Calculated properties

NH₂/H-terminated AlN(101̄0) (one NH₂ on each surface Al, one H on each surface N), band of the scissor of NH2 bonded to Al (the lower in wavenumber of 2 such; 2 modes per cell) at the reacting site after the step N-H* + N-Hf(NH2)3* → (N)2Hf(NH2)2* + NH3 (earlier: HfCl4 binds at N-H and loses Cl as HCl, then NH3 replaces the grafted group's Cl with NH2, releasing HCl (three times)), lateral cell size 0.9 nm² by rev-vdW-DF2 (remark: not checked against measurements; the product may have lower forms) -> IIR per cell (E ⊥ surface) 38 km/mol
α-cristobalite SiO2(101) with 4.9 single silanols per nm², band of the skeletal bend at CH bonded to two C and Hf (mixed with the bend of CH bonded to two C and Hf; the higher in wavenumber of 2 such; 3 modes per cell) at the reacting site after the step O-Hf(C5H5)2Cl* + H2O → O-Hf(C5H5)2(OH)* + HCl (earlier: HfCp2Cl2 binds at O-H and loses Cl as HCl), 1.6 nm² cell by r2SCAN+rVV10 (remark: not checked against measurements; the product may have lower forms) -> IIR per cell (E ⊥ surface) 1.2 km/mol